Formula, Space group, Case, Functional, Remark, Result
zirconium(III) nitride, #225, Co substitutional on Zr, PBEsol on r2SCAN geometries, not checked against measurements, solution energy of Co relative to bulk Co and bulk Zr 4.51 eV
splitting of surface-bound Ta(CH3)3(NH3)Cl2 into surface-bound Ta(CH3)2(NH3)Cl2 and CH3 on the nitrogen-terminated (10-11) face of the epsilon phase of TaN, -, -, harmonic transition-state theory on r2SCAN+rVV10//rev-vdW-DF2, "the same calculation in rev-vdW-DF2 missed its lab check on barriers; the barrier may be far too high, as the path may not begin at the reactant's lowest pose", "log10 kf(200 °C) in s⁻¹ 6.9; log10 kf(300 °C) in s⁻¹ 8.1; log10 kf(400 °C) in s⁻¹ 8.9; log10(k_rev/s⁻¹) at 300 °C, per site at unit coverages -7.3"
cubic Sc2O3, Ia-3, "interstitial H, charge -1, atom: Sc with 6 O at 2.03 to 2.13 Å, 4.1 Å from the defect", DFT-r2SCAN, -, ground-state Bader charge of Sc 2.07 e; shift in the QTAIM atomic charge of Sc from its value in the defect-free crystal -0.01 e
sinoite (disilicon dinitride oxide), -, interstitial F atom, r2SCAN with HSE06 band edges, a lower state may be missing; such peaks were too low in GaN, emission maximum assuming radiative electron capture by a center of charge 0 3.21 eV